{"compound": "monoclinic Ga₅AlP₃As₃", "space_group": "Pm", "system": "neutral P-site vacancy (site 1 of 3), 24-atom cell, chemical potentials of the pure elements", "method": "MACE-MPA-0 (machine-learned potential)", "formation energy [eV]": 2.98}